| crystal | case | theory | remark | result |
|---|---|---|---|---|
| amorphous SiO2 with a surface OH concentration of 4.1 × 10¹⁴ cm⁻² | etch step (*O)2Si(OH)2 + H2O(g) → (*O)Si(OH)3 + *OH (H2O breaking the Si-O back bond, with a neighbouring group of the surface as the proton's relay; once the site has reacted with 1 H2O), at the Si atom initially coordinated to four O atoms at 1.61, 1.63, 1.63 and 1.63 Å, breaking the 1.63 Å bond, 1.45 nm² supercell | HSE06-D3(BJ)//r²SCAN+rVV10 | one patch of a glass that a learned potential made; one site of one small amorphous model; the surface is metastable, as it has a lower form | calculated gap of the thin slab with its surface states (before the step) 7.39 eV; highest occupied level of the slab (before the step, relative to vacuum) -9.02 eV; lowest unoccupied level of the slab (before the step, relative to vacuum) -1.63 eV; calculated gap of the thin slab with its surface states (at the transition state) 7.21 eV; calculated gap of the thin slab with its surface states (with the products adsorbed) 7.59 eV |
| (100) silicon with a 2×1 dimer reconstruction and every dimer atom singly H-terminated | etch step (*Si)2SiH2 → the surface without it + SiH2(g) (SiH2 leaving; once the site has reacted with 1 H2), A_cell = 1.18 nm² | HSE06-D3(BJ)//r²SCAN+rVV10 | its k-points omit Γ, so the gap may be too wide | calculated gap of the thin slab with its surface states (before the step) 2.18 eV; highest occupied level of the slab (before the step, relative to vacuum) -5.53 eV; lowest unoccupied level of the slab (before the step, relative to vacuum) -3.35 eV; calculated gap of the thin slab with its surface states (after the step, with any gaseous product gone) 1.39 eV; highest occupied level of the slab (after the step, with any gaseous product gone, relative to vacuum) -5.59 eV; lowest unoccupied level of the slab (after the step, with any gaseous product gone, relative to vacuum) -4.20 eV |